Simulation summary

Q: What does r²SCAN+U+rVV10 give for CsCaMnCl5 [C2/c]?
A: The principal EFG component Vzz at the Cs site is 7.30 ×10²¹ V/m², the ηQ(Cs) is 0.05, the magnitude of the Cs quadrupole coupling constant is 0.605 MHz, the highest zero-field quadrupole resonance frequency of the Cs nuclei is 0.130 MHz, the principal EFG component Vzz at the Ca site is -3.07 ×10²¹ V/m² and the ηQ(Ca) is 0.37.

Task: estimate the r²SCAN result for ZnCuRhSc [I-4m2].
Answer: principal EFG component Vzz at the Cu site 2.19 ×10²¹ V/m², ηQ(Cu) 0.00, magnitude of the Cu quadrupole coupling constant 11.6 MHz, highest zero-field quadrupole resonance frequency of the Cu nuclei 5.82 MHz, principal EFG component Vzz at the Zn site -2.13 ×10²¹ V/m² and ηQ(Zn) 0.00

Task: estimate the r²SCAN result for Pd2Mg2CaAs2 [R-3m].
Answer: principal EFG component Vzz at the Ca site 0.46 ×10²¹ V/m², ηQ(Ca) 0.00, magnitude of the Ca quadrupole coupling constant 0.450 MHz, highest zero-field quadrupole resonance frequency of the Ca nuclei 0.096 MHz, principal EFG component Vzz at the Mg site 0.95 ×10²¹ V/m² and ηQ(Mg) 0.00

Q: What does r²SCAN give for CoMnCr2 [P4mm]?
A: The principal EFG component Vzz at the Mn site is -0.81 ×10²¹ V/m², the ηQ(Mn) is 0.00, the magnitude of the Mn quadrupole coupling constant is 6.43 MHz, the highest zero-field quadrupole resonance frequency of the Mn nuclei is 1.93 MHz, the principal EFG component Vzz at the Co site is 0.93 ×10²¹ V/m² and the ηQ(Co) is 0.00.

Task: estimate the r²SCAN result for Fe4MnSiB2 [I4/mcm].
Answer: principal EFG component Vzz at the Mn site 2.07 ×10²¹ V/m², ηQ(Mn) 0.00, magnitude of the Mn quadrupole coupling constant 16.5 MHz, highest zero-field quadrupole resonance frequency of the Mn nuclei 4.96 MHz, principal EFG component Vzz at the Fe site 2.72 ×10²¹ V/m² and ηQ(Fe) 0.03

Task: estimate the r²SCAN result for Ir2CaSr7O12 [R32].
Answer: principal EFG component Vzz at the Ca site -5.65 ×10²¹ V/m², ηQ(Ca) 0.07, magnitude of the Ca quadrupole coupling constant 5.57 MHz and highest zero-field quadrupole resonance frequency of the Ca nuclei 1.19 MHz

Q: What does r²SCAN give for AuNiTa6 [Pm-3]?
A: The principal EFG component Vzz at the Ta site is 14.1 ×10²¹ V/m², the ηQ(Ta) is 0.19, the magnitude of the Ta quadrupole coupling constant is 1079 MHz, the highest zero-field quadrupole resonance frequency of the Ta nuclei is 230 MHz, the principal EFG component Vzz at the Ni site is 0.00 ×10²¹ V/m² and the principal EFG component Vzz at the Au site is 0.00 ×10²¹ V/m².

Q: What does r²SCAN give for PbTeO3 [P41]?
A: The principal EFG component Vzz at the Pb site is -24.7 ×10²¹ V/m², the ηQ(Pb) is 0.10, the principal EFG component Vzz at the Te site is -44.2 ×10²¹ V/m² and the ηQ(Te) is 0.08.

Q: What does r²SCAN give for Sn2CuPdSr [I-4m2]?
A: The principal EFG component Vzz at the Sn site is 11.3 ×10²¹ V/m² and the ηQ(Sn) is 0.11.

Task: estimate the r²SCAN+rVV10 result for BiCa2At [R-3m].
Answer: principal EFG component Vzz at the Ca site 1.53 ×10²¹ V/m², ηQ(Ca) 0.00, magnitude of the Ca quadrupole coupling constant 1.51 MHz, highest zero-field quadrupole resonance frequency of the Ca nuclei 0.323 MHz, principal EFG component Vzz at the Bi site 10.8 ×10²¹ V/m² and ηQ(Bi) 0.00

Task: estimate the r²SCAN+U result for La2NiSnO6 [P21/c].
Answer: principal EFG component Vzz at the La site -12.4 ×10²¹ V/m², ηQ(La) 0.22, magnitude of the La quadrupole coupling constant 61.9 MHz, highest zero-field quadrupole resonance frequency of the La nuclei 13.2 MHz, principal EFG component Vzz at the Ni site -0.173 ×10²¹ V/m² and ηQ(Ni) 0.66

Task: estimate the r²SCAN result for Y2ScRu5B2 [P4/mbm].
Answer: principal EFG component Vzz at the B site 0.12 ×10²¹ V/m², ηQ(B) 0.11, magnitude of the B quadrupole coupling constant 0.122 MHz and highest zero-field quadrupole resonance frequency of the B nuclei 0.061 MHz